DFT results

[r2SCAN] Hf2TaC3 (space group Pnma), (010) surface: hydrogen adsorption energy calculated with the r²SCAN functional = -0.089 eV
[r2SCAN] C15 LaNi2 (space group Fd-3m) (remark: −0.92 eV on another face): hydrogen adsorption energy calculated with the r²SCAN functional = -0.58 eV
[r2SCAN] KPd3O4(2 1 1) surface (space group Pm-3n, no. 223): hydrogen adsorption energy calculated with the r²SCAN functional = -1.68 eV
[r2SCAN] Th4Pd15Tl(1 1 5) surface (space group P4/mmm, no. 123), slab: large: hydrogen adsorption energy calculated with the r²SCAN functional = -0.734 eV
[r2SCAN] body-centered cubic Nb(1 1 0) surface: hydrogen adsorption energy calculated with the r²SCAN functional = -1.01 eV, oxygen adsorption energy calculated with the r²SCAN functional = -2.45 eV, hydrogen adsorption energy minus oxygen adsorption energy with the r2SCAN meta-GGA functional = 1.45 eV
[r2SCAN] L12 Pt3In (space group Pm-3m), (111) surface, slab: large: hydrogen adsorption energy calculated with the r²SCAN functional = -0.66 eV, sulfur adsorption energy calculated with the r²SCAN functional = -1.48 eV, hydrogen adsorption energy minus sulfur adsorption energy with the r2SCAN meta-GGA functional = 0.82 eV
[r2SCAN] BaPd2O4(2 1 1) surface (space group I41/a, no. 88): hydrogen adsorption energy calculated with the r²SCAN functional = -2.236 eV
[r2SCAN] Ta4Mo3Fe (space group Pmmm), (001) surface: hydrogen adsorption energy calculated with the r²SCAN functional = -0.98 eV, chlorine adsorption energy calculated with the r²SCAN functional = -2.41 eV, hydrogen adsorption energy minus chlorine adsorption energy with the r2SCAN meta-GGA functional = 1.44 eV
[r2SCAN] PrCuGe2 (space group Cmcm), (131) surface: hydrogen adsorption energy calculated with the r²SCAN functional = 0.00 eV, sulfur adsorption energy calculated with the r²SCAN functional = -1.68 eV, hydrogen adsorption energy minus sulfur adsorption energy with the r2SCAN meta-GGA functional = 1.68 eV
[r2SCAN] Li2Sm2Zn15 (space group R-3m), (0001) surface: hydrogen adsorption energy calculated with the r²SCAN functional = -0.37 eV
[r2SCAN] U2Co3Al(0001) surface (space group P63/mmc, no. 194): hydrogen adsorption energy calculated with the r²SCAN functional = -0.60 eV, oxygen adsorption energy calculated with the r²SCAN functional = -2.20 eV, hydrogen adsorption energy minus oxygen adsorption energy with the r2SCAN meta-GGA functional = 1.60 eV
[r2SCAN] cubic AlV2O4(0 0 1) surface: hydrogen adsorption energy calculated with the r²SCAN functional = -0.83 eV, nitrogen adsorption energy calculated with the r²SCAN functional = -1.39 eV, hydrogen adsorption energy minus nitrogen adsorption energy with the r2SCAN meta-GGA functional = 0.556 eV
[r2SCAN] Zr32C31 (space group Pm-3m), (100) surface: hydrogen adsorption energy calculated with the r²SCAN functional = -1.34 eV
[r2SCAN] Cu4TeSe5(2 0 1) surface (space group Pmmn, no. 59): hydrogen adsorption energy calculated with the r²SCAN functional = -0.12 eV, r²SCAN adsorption energy of CO = -0.58 eV, r2SCAN adsorption energy of H relative to that of CO = 0.46 eV
[r2SCAN] CaNi7O12 (space group Im-3), (110) surface: hydrogen adsorption energy calculated with the r²SCAN functional = -2.14 eV
[r2SCAN] Ru2Pt3(0 0 1) surface (space group I4/mmm, no. 139), slab: large: hydrogen adsorption energy calculated with the r²SCAN functional = -0.75 eV, sulfur adsorption energy calculated with the r²SCAN functional = -2.543 eV, hydrogen adsorption energy minus sulfur adsorption energy with the r2SCAN meta-GGA functional = 1.79 eV